Simulation summary

W on Hf's site near the interface of monoclinic HfO2(001) on amorphous SiO2, interface 2 + 1.1 Å into m-HfO₂, 7 oxygen neighbours; TASK (remark: one site in one model; the same calculation in HSE06 missed its lab check); (+2/+1) charge transition level above the VBM of monoclinic HfO₂ 3.26 eV; (+1/0) charge transition level above the VBM of monoclinic HfO₂ 3.30 eV; (0/-1) charge transition level above the VBM of monoclinic HfO₂ 4.25 eV